Task: estimate the ωB97X-D3(BJ) result for the gas-phase ligand-exchange reaction In(CH3)3 + SnCl4 → In(CH3)2Cl + Sn(CH3)Cl3.
Answer: In-Cl distance (new bond in the first product) 2.36 Å, In-Cl Mayer bond order (new bond in the first product) 0.92, Hirshfeld charge on the In in the first product 0.62 e, Sn-C distance (new bond in the second product) 2.10 Å, Sn-C Mayer bond order (new bond in the second product) 1.08 and Hirshfeld charge on the Sn in the second product 0.56 e

Q: What does ωB97X-D3(BJ) give for the exit-channel complex of the gas-phase ZrCl4 + In(CH3)3 → Zr(CH3)Cl3 + In(CH3)2Cl ligand exchange (in the singlet electronic state)?
A: The In-Cl distance (bond that the reaction forms) is 2.55 Å and the In-Cl Mayer bond order (bond that the reaction forms) is 0.45.